{"compound": "CCCC_ads on iridium (111)", "method": "rev-vdW-DF2", "minimum bond length from adsorbed-species carbon to surface iridium [Å]": 2.01, "longest C-C bond length in the adsorbate [Å]": 1.39}